DFT results

r2SCAN ΔSCF on r2SCAN+rVV10 geometries run on uncovered (111) face of copper, Cr atom (in C5CrO5; bonded to 5 C, and to 2 Cu of the surface) of reacted Cr(CO)6 (split into C5CrO5 (on Cu) and CO (on Cu)), coverage 1.14 per nm² (remark: not checked against measurements; other products may be lower; less sure for a transition metal in a compound) finished: core-level Cr 2p3/2 binding-energy shift (relative to Cr bonded to 6 C in gaseous Cr(CO)6, after adding the adsorbate-free surface's work function) = -2.48 eV, initial-state part of the Cr 2p3/2 shift (relative to Cr bonded to 6 C in gaseous Cr(CO)6, after adding the adsorbate-free surface's work function) = -0.01 eV, final-state (screening) part of the Cr 2p3/2 shift (relative to Cr bonded to 6 C in gaseous Cr(CO)6, after adding the adsorbate-free surface's work function) = -2.47 eV
r2SCAN ΔSCF on r2SCAN+rVV10 geometries run on clean NiAl(110) surface, Cr atom (in C5CrO5; bonded to 5 C and O) of reacted Cr(CO)6 (split into C5CrO5 (on Al and Ni) and CO (on Ni)), coverage 1.08 per nm² (remark: not checked against measurements; other products may be lower; less sure for a transition metal in a compound) finished: core-level Cr 2p3/2 binding-energy shift (relative to Cr bonded to 6 C in gaseous Cr(CO)6, after adding the adsorbate-free surface's work function) = -2.70 eV, initial-state part of the Cr 2p3/2 shift (relative to Cr bonded to 6 C in gaseous Cr(CO)6, after adding the adsorbate-free surface's work function) = -0.25 eV, final-state (screening) part of the Cr 2p3/2 shift (relative to Cr bonded to 6 C in gaseous Cr(CO)6, after adding the adsorbate-free surface's work function) = -2.45 eV
PBEsol ΔSCF on r2SCAN+rVV10 geometries run on gaseous dichlorodioxochromium (CrO2Cl2), Cr atom (bonded to 2 O and 2 Cl), isolated molecule (remark: functionals disagree widely; less sure for a transition metal in a compound) finished: core-level Cr 2p3/2 binding-energy shift (relative to Cr bonded to 6 C in gaseous Cr(CO)6) = 4.58 eV